| crystal | space group | functional | electron effective mass m* [m0] |
|---|---|---|---|
| BaSrGeAs2 | P2_1 | PBEsol | 0.45 |